Calculated properties

* amorphous Fe75.8Nb2Ag0.2B22: r2SCAN meta-GGA (remark: a learned potential made the glass) isochoric specific heat capacity from harmonic phonons at 100 K 0.225 J/g·K, isochoric specific heat capacity from harmonic phonons at 150 K 0.327 J/g·K, isochoric specific heat capacity from harmonic phonons at 200 K 0.389 J/g·K, isochoric specific heat capacity from harmonic phonons at 250 K 0.429 J/g·K, isochoric specific heat capacity from harmonic phonons at 300 K 0.455 J/g·K, isochoric specific heat capacity from harmonic phonons at 400 K 0.486 J/g·K
* amorphous 50Bi2O3·50Ta2O5: r2SCAN+rVV10 (remark: a learned potential made the glass) isochoric specific heat capacity from harmonic phonons at 100 K 0.129 J/g·K, isochoric specific heat capacity from harmonic phonons at 150 K 0.177 J/g·K, isochoric specific heat capacity from harmonic phonons at 200 K 0.213 J/g·K, isochoric specific heat capacity from harmonic phonons at 250 K 0.239 J/g·K, isochoric specific heat capacity from harmonic phonons at 300 K 0.259 J/g·K, isochoric specific heat capacity from harmonic phonons at 400 K 0.284 J/g·K
* amorphous Fe76Co8B16: r2SCAN meta-GGA (remark: a learned potential made the glass) isochoric specific heat capacity from harmonic phonons at 100 K 0.229 J/g·K, isochoric specific heat capacity from harmonic phonons at 150 K 0.328 J/g·K, isochoric specific heat capacity from harmonic phonons at 200 K 0.386 J/g·K, isochoric specific heat capacity from harmonic phonons at 250 K 0.421 J/g·K, isochoric specific heat capacity from harmonic phonons at 300 K 0.444 J/g·K, isochoric specific heat capacity from harmonic phonons at 400 K 0.470 J/g·K
* amorphous N49Si46B5 at 2.811 g/cm³: r2SCAN+rVV10 (remark: a learned potential made the glass; this method failed its lab check; its conductivities tend to be low) Allen–Feldman κ at 600 K 1.45 W/m·K
* amorphous La84Al16 oxide: r2SCAN meta-GGA (remark: a learned potential made the glass) ε(0) 22.913
* amorphous (SiO2)0.94(ZrO2)0.06: r2SCAN+rVV10 (remark: a learned potential made the glass) isochoric specific heat capacity from harmonic phonons at 500 K 0.919 J/g·K, isochoric specific heat capacity from harmonic phonons at 600 K 0.980 J/g·K
* amorphous La0.39Hf0.33Zr0.28O0.847N0.639: r2SCAN+rVV10 (remark: a learned potential made the glass; this method failed its lab check; its conductivities tend to be low) Allen–Feldman κ at 100 K 0.392 W/m·K, Allen–Feldman κ at 150 K 0.526 W/m·K, Allen–Feldman κ at 200 K 0.622 W/m·K, Allen–Feldman κ at 250 K 0.690 W/m·K, Allen–Feldman κ at 400 K 0.794 W/m·K, Allen–Feldman κ at 500 K 0.825 W/m·K
* amorphous Ge8As15Te9S68: r2SCAN with HSE06's shift (remark: a learned potential made the glass; this method failed a lab check: Tauc gap, between like materials) calculated Eg (Tauc) 1.826 eV